Calculated properties

Calculations on a Zn atom (neighbours O at 1.89, 1.94, 2.02 and 2.06 Å; nearest metal In at 3.06 Å) in amorphous InGaZnO4 of low density (5.53 g/cm³) (defect-free, quenched sample 4) with r²SCAN ΔSCF (remark: not checked against measurements; a learned potential made the glass) yield a core-level Zn 2p binding-energy shift (relative to its element's mean in the defect-free film) of 0.05 eV.